{"compound": "hydroxylated (-111) face of monoclinic-phase HfO2 bearing 2.3 terminal and 2.3 bridging OH groups per square nanometer", "system": "O atom (in C8H8O2Ru; bonded to C, and to Hf of the surface) of the adsorbed product of the step Ru(chd)(CO)3 → Ru(chd)(CO)2* + CO (chd = 1,3-cyclohexadiene), coverage = 0.76/nm2", "method": "r2SCAN ΔSCF on r2SCAN+rVV10 geometries", "remark": "its lab check passed, but had no case like this; the product may have lower forms", "O 1s XPS binding energy referred to the vacuum level of the surface before adsorption and calibrated to a single measured peak [eV]": 538.01, "O 1s BE shift from the substrate signal [eV]": 2.81, "O 1s initial-state shift vs. the substrate line [eV]": 2.27, "final-state contribution to the O 1s core-level shift relative to the substrate peak [eV]": 0.54}
{"compound": "α-cristobalite SiO2 (101) with silanol number αOH = 4.9 nm⁻² (single silanols)", "system": "surface O atom (bonded to H and Si, and to Hf of the adsorbate; level with the adsorbate-free surface's top heavy atom) beside intact adsorbed Hf(OiPr)4, coverage = 0.61/nm2", "method": "HSE06 ΔSCF on r2SCAN+rVV10 geometries", "remark": "its lab check passed, but had no case like this; at best metastable, as a reacted form is lower", "O 1s XPS binding energy referred to the vacuum level of the surface before adsorption and calibrated to a single measured peak [eV]": 538.85, "O 1s BE shift from the substrate signal [eV]": 0.90}
{"compound": "amorphous Al2O3 with 7.2 OH per nm²", "system": "O atom (bonded to H and C; accepting an H bond from O, donating an H bond to O) of intact adsorbed acetylacetone (enol), coverage 0.90 per nm²", "method": "PBEsol ΔSCF on r2SCAN+rVV10 geometries", "remark": "one small patch, and a learned potential made the glass; the surface is metastable, as it has a lower form", "O 1s XPS binding energy referred to the vacuum level of the surface before adsorption and calibrated to a single measured peak [eV]": 539.21, "O 1s BE shift from the substrate signal [eV]": 3.17}
{"compound": "Ru(0001), with a quarter layer of O in hcp hollows (2×2)", "system": "surface O atom (bonded to Ru, and to Al of the adsorbate; 0.8 Å above the adsorbate-free surface's top heavy atom) beside reacted AlH3(NMe3) (split into C3H11AlN (on O and Ru) and H (on Ru)), coverage 0.99 per nm²", "method": "RPBE ΔSCF on r2SCAN+rVV10 geometries", "remark": "its lab check passed, but had no case like this; other products may be lower", "BE(O 1s) relative to the Fermi edge with single-line experimental calibration [eV]": 528.63}
{"compound": "amorphous InGaZnO4 with a surface OH density of 6.9 nm⁻²", "system": "surface O atom (bonded to H and Ga, and to Ta of the adsorbate; donating an H bond to O; 0.5 Å below the adsorbate-free surface's top heavy atom) beside intact adsorbed Ta(NMe2)5, coverage = 0.86/nm2", "method": "HSE06 ΔSCF on r2SCAN+rVV10 geometries", "remark": "its lab check passed, but had no case like this; one small patch, and a learned potential made the glass; the surface is metastable, as it has a lower form; at best metastable, as a reacted form is lower", "O 1s XPS binding energy referred to the vacuum level of the surface before adsorption and calibrated to a single measured peak [eV]": 536.25, "O 1s BE shift from the substrate signal [eV]": 1.71}
{"compound": "clean Ir(111) surface", "system": "O atom (bonded to C; O-C 1.17 Å; one of 3 alike) of intact adsorbed Mo(CO)6, coverage = 0.98/nm2", "method": "r2SCAN ΔSCF on r2SCAN+rVV10 geometries", "remark": "its lab check passed, but had no case like this; at best metastable, as a reacted form is lower", "BE(O 1s) relative to the Fermi edge with single-line experimental calibration [eV]": 531.15}